{"formula": "Ga3Al4N7", "sg": "R3m", "xc": "DFT-LDA", "computed smallest direct gap [eV]": 2.696}
{"formula": "Mg6CdZnTe8", "sg": "P4/mmm", "xc": "MACE-MPA-0 (machine-learned potential)", "atomic volume [Å³/atom]": 27}